Simulation summary

ordered Ga0.5Al0.5P (P-4m2) by derived from HSE06 and from an estimate of the branch point (r2SCAN+rVV10) → shifted charge neutrality level (CNL) relative to the CBM -1.345 eV
InAl3Sb4 (P-43m) by derived from HSE06 and from an estimate of the branch point (r2SCAN+rVV10) → shifted charge neutrality level (CNL) relative to the CBM -1.035 eV
ordered In0.25Al0.75P (P-43m) by derived from HSE06 and from an estimate of the branch point (r2SCAN+rVV10) → shifted charge neutrality level (CNL) relative to the CBM -1.316 eV
Cd2TeSe (P-4m2) by derived from HSE06 and from an estimate of the branch point (r2SCAN+rVV10) → shifted charge neutrality level (CNL) relative to the CBM -0.128 eV
SrGeS3 (P21/c) by derived from HSE06 and from an estimate of the branch point (r2SCAN+rVV10) → shifted charge neutrality level (CNL) relative to the CBM -1.483 eV
Zn4Se3S (P-43m) by derived from HSE06 and from an estimate of the branch point (r2SCAN) → shifted charge neutrality level (CNL) relative to the CBM -0.977 eV
CaFe2O4-type calcium gallate by derived from HSE06 and from an estimate of the branch point (r2SCAN) → shifted charge neutrality level (CNL) relative to the CBM -1.469 eV